Calculated properties

formula	symmetry	case	functional	remark	result
oxygen ingress at the (0001) face of ruthenium	-	weakest-bound O_ads of 3 per cell (5.2 atoms nm⁻²), starting in the first 2.15 Å below the surface and ending 2.15–4.3 Å below it, both at minimum-energy sites, coadsorbates staying on the surface	rev-vdW-DF2 + harmonic transition-state theory	not checked against measurements	log₁₀ rate constant (s⁻¹) at 200 °C -9.6; log₁₀ rate constant (s⁻¹) at 300 °C -5.7; log₁₀ rate constant (s⁻¹) at 400 °C -2.9
Si₂H₆/α-quartz SiO₂(0001) (bare, Si–O–Si-terminated)	-	undissociated, 0.70 molecules/nm²	r2SCAN+rVV10	not checked against measurements	adsorption energy (negative if bound) -0.23 eV
pristine Cu(111)	-	reaction Mo(MeCp)(CO)2(NO) → Mo(MeCp)(CO)2* + NO* (Mo(MeCp)(CO)2(NO) = dicarbonyl(methylcyclopentadienyl)(nitrosyl)molybdenum), simulation cell cross-section 0.88 nm²	r2SCAN+rVV10	not checked against measurements; a structure isn't fully relaxed	reaction energy from the separated reactants to the adsorbed products -1.33 eV
a vacancy of Ta in amorphous Ta36Si14N50	-	mean over sites	r2SCAN meta-GGA	not checked against measurements; a learned potential made the glass; only 1 site gave a value; sites were chosen for an easy hop of the host's atom	Ta vacancy formation energy, bulk tantalum reference 2.25 eV
amorphous InGaZnO₄ with a low mass density of 5.24 g cm⁻³	-	In atom (bonded to 6 O at 2.08 to 2.63 Å), quenched structure 7, no defects	LAK on r2SCAN geometries	such values missed their lab check, which had only other elements; a learned potential made the glass	¹¹⁵In C_Q 199 MHz
single-layer Ga₂Se₃ with an α-In₂Se₃-type structure	-	subjected to -1% biaxial strain, after structural optimization of a polar input geometry, tetracoordinate metal beneath hexacoordinate metal	DFT (PBEsol)	not checked against measurements	Ev vs. top-surface vacuum level -5.930 eV; EC − E_vac,top -4.864 eV
Ta₃Al₂C	P4₁32, cubic	geometry optimized at the r²SCAN level	LAK	-	G/A (ballistic) across (001) 0.232 ×10¹⁵ S/m²; G/A (ballistic) across (110) 0.222 ×10¹⁵ S/m²; G/A (ballistic) across (111) 0.222 ×10¹⁵ S/m²
zincblende Ge₀.₅Si₀.₅	-	substitutional Ca on the Si site, ordered host, charge-neutral defect with calcium relaxed off-center, defect density 1E20/cm³	PBEsol (partly with r2SCAN force constants) + T-matrix and Boltzmann transport	the same calculation in r2SCAN missed its lab check; rough, as its electronic state depends on the k-points; the real, disordered material conducts heat much less well; rough, as an atom is too loosely held to be harmonic; rough, as it relaxed to another structure than r2SCAN's; that move may be an artifact of one k-point; rough, as its distortion may be an artifact of one k-point; sensitive to a small gap between the defect's levels	average inverse relaxation time for phonon-defect scattering at 0.5 THz (force-constant change ΔK only) 0.63 ns⁻¹; average inverse relaxation time for phonon-defect scattering at 1 THz (force-constant change ΔK only) 27 ns⁻¹; average inverse relaxation time for phonon-defect scattering at 1.5 THz (force-constant change ΔK only) 230 ns⁻¹; average inverse relaxation time for phonon-defect scattering at 2 THz (force-constant change ΔK only) 160 ns⁻¹; average inverse relaxation time for phonon-defect scattering at 3 THz (force-constant change ΔK only) 150 ns⁻¹; average inverse relaxation time for phonon-defect scattering at 4 THz (force-constant change ΔK only) 120 ns⁻¹